Simulation summary

Task: estimate the CCSD(T)//ωB97X-D3(BJ) result for the gas-phase dissociative ionization e⁻ + Si2H5(NiPr2) → SiH3SiHN(CH(CH3)2)2 + H⁺ + 2 e⁻ (parent molecule: (diisopropylamino)disilane) (remark: not checked against measurements).
Answer: thermochemical threshold at 0 K 17.23 eV

Task: estimate the CCSD(T)//ωB97X-D3(BJ) result for the gas-phase dissociative ionization e⁻ + FeH(CO)2 → FeH(CO) + CO⁺ + 2 e⁻ (remark: not checked against measurements; a ground state's spin is unsure).
Answer: thermochemical threshold at 0 K 14.64 eV

Q: What does B2GP-PLYP-D3(BJ)//ωB97X-D3(BJ) give for the reaction Rh(SiH₃)(CO)₃(g) + e⁻ → Rh(CO)₃(g) + SiH₃⁺(g) + 2e⁻ (remark: not checked against measurements)?
A: The thermochemical threshold at 0 K is 10.97 eV.

Task: estimate the B2GP-PLYP-D3(BJ)//ωB97X-D3(BJ) result for the electron-induced ion-pair dissociation of gaseous PtBr(CO) into CO⁺ and PtBr⁻ (remark: not checked against measurements; includes a large, rough spin-orbit shift).
Answer: thermochemical threshold at 0 K 14.35 eV

Q: What does B2GP-PLYP-D3(BJ)//ωB97X-D3(BJ) give for the gas-phase dissociative ionization e⁻ + TaCl4(NHMe) → TaCl3(NHMe) + Cl⁺ + 2 e⁻ (remark: not checked against measurements)?
A: The thermochemical threshold at 0 K is 16.84 eV.

Task: estimate the ωB97M-V//ωB97X-D3(BJ) result for the gas-phase dissociative electron attachment e⁻ + PtBr → Pt⁻ + Br (remark: not checked against measurements; unsure, as CCSD(T) disagrees; includes a large, rough spin-orbit shift).
Answer: thermochemical threshold at 0 K 1.15 eV

Task: estimate the PBE0-D3(BJ)//ωB97X-D3(BJ) result for electron-impact dissociative attachment of SnCl₂(OH)₂ gas forming SnCl(OH)₂ and Cl⁻ (remark: not checked against measurements).
Answer: thermochemical threshold at 0 K 0.07 eV

Q: What does CCSD(T)//ωB97X-D3(BJ) give for the gas-phase dissociative ionization e⁻ + MeN=CH2 → H2CN + CH3⁺ + 2 e⁻ (parent molecule: N-methylmethanimine)?
A: The thermochemical threshold at 0 K is 12.85 eV.

Task: estimate the PBE0-D3(BJ)//ωB97X-D3(BJ) result for the gas-phase dissociative electron attachment e⁻ + Hf(MeCp)2(OMe) → Hf(MeCp)(OMe) + MeCp⁻ (remark: not checked against measurements).
Answer: thermochemical threshold at 0 K 2.81 eV

Task: estimate the B2GP-PLYP-D3(BJ)//ωB97X-D3(BJ) result for dissociative electron ionisation of an isolated VO(NH₂)₂ molecule into VO(NH₂)⁺, neutral NH₂ and 2 outgoing electrons (remark: not checked against measurements; spin-contaminated).
Answer: thermochemical threshold at 0 K 11.51 eV

Task: estimate the r2SCAN-D4//ωB97X-D3(BJ) result for OH⁻ formation via the gas-phase ion-pair process Te(OH) + e → OH⁻ + Te⁺ + e (remark: not checked against measurements).
Answer: thermochemical threshold at 0 K 10.02 eV

Q: What does B2GP-PLYP-D3(BJ)//ωB97X-D3(BJ) give for the reaction C₂HCl₃(g) + e⁻ → CHClCCl⁺(g) + Cl(g) + 2e⁻ (parent molecule: trichloroethylene) (remark: this method's mean absolute error is over its lab check's limit)?
A: The thermochemical threshold at 0 K is 12.38 eV.

Task: estimate the ωB97M-V//ωB97X-D3(BJ) result for the ionizing collision of an electron with a free HfCl₃(NSi₂H₆) molecule producing HfCl₂(NSi₂H₆) + Cl⁺ + 2e (remark: not checked against measurements).
Answer: thermochemical threshold at 0 K 18.28 eV

Q: What does B2GP-PLYP-D3(BJ)//ωB97X-D3(BJ) give for the gas-phase dissociative ionization e⁻ + NEtMe2 → (CH3)2NCHCH3 + H⁺ + 2 e⁻ (parent molecule: ethyldimethylamine) (remark: this method's mean absolute error is over its lab check's limit)?
A: The thermochemical threshold at 0 K is 17.36 eV.

Task: estimate the CCSD(T)//ωB97X-D3(BJ) result for the gas-phase dissociative electron attachment e⁻ + Ga(vinyl)3 → Ga(vinyl)2 + C2H3⁻ (remark: not checked against measurements).
Answer: thermochemical threshold at 0 K 3.05 eV

Task: estimate the B2GP-PLYP-D3(BJ)//ωB97X-D3(BJ) result for the gas-phase dissociative ionization e⁻ + HMe-amd → CH3NHCNCH3 + CH3⁺ + 2 e⁻ (parent molecule: N,N'-dimethylacetamidine) (remark: this method's mean absolute error is over its lab check's limit).
Answer: thermochemical threshold at 0 K 13.45 eV